Formula	Space group	Case	Method	Result
Sc2SSe2	Immm	+3% biaxial strain in the (001) plane	HSE06	calculated smallest direct gap 2.199 eV
Sc2SiGeO7	Cm	(001) biaxial strain, ε = -1.5%	r2SCAN	volume 11.8 Å³/atom
SrS2O6	R3	-	r²SCAN+D3(BJ)-ATM	electron effective mass 0.93 m_e
TiNbAl intermetallic	P6_3/mmc	-	PBEsol	lowest optical phonon at the zone centre (negative if imaginary) 116.6 cm⁻¹; resistivity from phonons at 300 K (in the basal plane) 32.56 μΩ cm; resistivity from phonons at 300 K (along c) 20.13 μΩ cm; electron-phonon coupling constant λ 0.249; electrons' mean free path at 300 K 7.835 nm